DFT results

Calculations on a monoclinic Zn3SeS2(010) slab (Cc) (terminated by Zn2SeS over Zn2S2) with r²SCAN yield a γ_surf of 0.5 J m⁻².
Calculations on an orthorhombic CoPt(001) slab (Pmma) (terminated by Pt over Co) with r²SCAN yield a γ_surf of 1.8 J m⁻².
Calculations on the (201) surface of Ca3YSe4 (Cmmm) (ending in Ca3YSe4 over Ca3YSe4) with r2SCAN+rVV10 yield a γ_surf of 0.6 J m⁻².
Calculations on a monoclinic Ba3As14(011) slab (P21/c) (terminated by As over half a layer of As, Ba, As, As and 2 As) with r2SCAN+rVV10 yield a γ_surf of 0.4 J m⁻².
Calculations on a hexagonal BaMg2(10-10) slab (P63/mmc) (terminated by Ba2Mg over 2 Mg) with r²SCAN yield a γ_surf of 0.5 J m⁻².
Calculations on a C15 HfW2(100) slab (terminated by half a layer of W over Hf) with r²SCAN yield a γ_surf of 3.4 J m⁻².
With r2SCAN+U, we obtain for a monoclinic RbFeP2O7(010) slab (P21/c) (terminated by half a layer of O over O, O, O, FePO, P, Rb, O, O, O, O, Rb, P, FePO, O, O, O and 2 O) a γ_surf of 0.7 J m⁻².
With r2SCAN+rVV10, we obtain for the (100) surface of Bi4Te5Se (C2/m) (ending in BiTe2 over Bi) a γ_surf of 0.4 J m⁻².
Calculations on a tetragonal Co4Ga3Ge(110) slab (P4/mmm) (terminated by Co4Ga3Ge over Co4Ga3Ge) with r²SCAN yield a γ_surf of 1.4 J m⁻².
Calculations on a tetragonal MgPd3Al2(001) slab (P4/mmm) (terminated by half a layer of Mg over Pd) with r²SCAN yield a γ_surf of 1.5 J m⁻².
With r²SCAN, we obtain for a monoclinic Sr5Ga6O14(010) slab (P21/c) (terminated by half a layer of Sr2Ga2O4 over O) a γ_surf of 1.0 J m⁻².
With r²SCAN, we obtain for a trigonal Co2Ga3(01-11) slab (P-3m1) (terminated by Ga over Co) a γ_surf of 1.4 J m⁻².
Calculations on an orthorhombic CuAl(001) slab (Pnma) (terminated by CuAl over CuAl) with r²SCAN yield a γ_surf of 1.3 J m⁻².
Calculations on the (101) surface of Er5Au2Sb (I4/mcm) (ending in half a plane of Er over Er and Au) with r²SCAN yield a γ_surf of 1.3 J m⁻².
Calculations on an orthorhombic K2ZnCl4(010) slab (Pna21) (terminated by K over 2 Cl) with r2SCAN+rVV10 yield a γ_surf of 0.2 J m⁻².
Calculations on a monoclinic Ba3Au2In4(001) slab (C2/m) (terminated by Ba over In) with r²SCAN yield a γ_surf of 0.6 J m⁻².